Simulation summary

crystal, case, functional, remark, result
isolated neutral H–Y atom pair, lowest unrestricted SCF solution located, scalar-relativistic r2SCAN, -, number of spin-up minus spin-down electrons with the atoms 0.05 Å apart 4; number of spin-up minus spin-down electrons with the atoms 0.07 Å apart 4; number of spin-up minus spin-down electrons with the atoms 0.1 Å apart 4; number of spin-up minus spin-down electrons with the atoms 0.125 Å apart 4; number of spin-up minus spin-down electrons with the atoms 0.15 Å apart 4; number of spin-up minus spin-down electrons with the atoms 0.2 Å apart 4
an isolated pair of neutral Ag and Re atoms, "lowest electronic state found, spin-unrestricted", scalar-relativistic PBE0, unlike r2SCAN's, number of spin-up minus spin-down electrons with the atoms 1.4 Å apart 2
isolated neutral Be–Ni atom pair, lowest unrestricted SCF solution located, scalar-relativistic r2SCAN, -, number of spin-up minus spin-down electrons with the atoms 0.8 Å apart 0.00; number of spin-up minus spin-down electrons with the atoms 0.9 Å apart 0.00; number of spin-up minus spin-down electrons with the atoms 1 Å apart 0.00; number of spin-up minus spin-down electrons with the atoms 1.1 Å apart 0.00; number of spin-up minus spin-down electrons with the atoms 1.2 Å apart 0.00; number of spin-up minus spin-down electrons with the atoms 1.3 Å apart 0.00
isolated neutral Ge–Rb atom pair, lowest unrestricted SCF solution located, scalar-relativistic r2SCAN, -, number of spin-up minus spin-down electrons with the atoms 1.3 Å apart 1; number of spin-up minus spin-down electrons with the atoms 1.4 Å apart 1; number of spin-up minus spin-down electrons with the atoms 1.5 Å apart 1; number of spin-up minus spin-down electrons with the atoms 1.6 Å apart 1; number of spin-up minus spin-down electrons with the atoms 1.8 Å apart 1; number of spin-up minus spin-down electrons with the atoms 2 Å apart 1
isolated neutral Mg–P atom pair, lowest unrestricted SCF solution located, scalar-relativistic PBE0, unlike r2SCAN's, number of spin-up minus spin-down electrons with the atoms 0.15 Å apart 1; number of spin-up minus spin-down electrons with the atoms 2.2 Å apart 3
an isolated pair of neutral Na and La atoms, "lowest electronic state found, spin-unrestricted", scalar-relativistic Hartree-Fock, unlike r2SCAN's, number of spin-up minus spin-down electrons with the atoms 0.5 Å apart 4; number of spin-up minus spin-down electrons with the atoms 1.4 Å apart 4; number of spin-up minus spin-down electrons with the atoms 1.5 Å apart 4; number of spin-up minus spin-down electrons with the atoms 1.6 Å apart 4; number of spin-up minus spin-down electrons with the atoms 1.8 Å apart 4
isolated neutral Tc–Ir atom pair, lowest unrestricted SCF solution located, scalar-relativistic PBE0, unlike r2SCAN's, number of spin-up minus spin-down electrons with the atoms 0.35 Å apart 2; number of spin-up minus spin-down electrons with the atoms 0.45 Å apart 4
isolated neutral Mg–Sn atom pair, lowest unrestricted SCF solution located, scalar-relativistic r2SCAN, "spin-contaminated, so the true ground state's may differ", number of spin-up minus spin-down electrons with the atoms 0.8 Å apart 0.00